Within PBEsol on HSE06 geometries, gallium-site rhodium in GaN (charge -1, spin 3/2, about C3v symmetry, nucleus: Ga with 4 N at 1.90 to 1.97 Å, 3.19 Å from the atom with the most spin, mean of 3 alike) is found to have a quadrupole coupling eQVzz/h of ⁶⁹Ga of -12.5 MHz and a net spin on the atom (in its Voronoi cell) of 0.009 electrons.

Within PBEsol on HSE06 geometries, Al on Ga's site next to Ti on Ga's site in β-Ga2O3 (C2/m) (charge 0, spin 1/2, on the Ga site with 6 O at a mean 2.00 Å and the Ga site with 6 O at a mean 2.00 Å, about C1 symmetry, nucleus: Ga with 4 O at 1.83 to 1.87 Å, 3.44 Å from the atom with the most spin) is found to have a quadrupole coupling eQVzz/h of ⁶⁹Ga of 15.4 MHz and a net spin on the atom (in its Voronoi cell) of 0.001 electrons.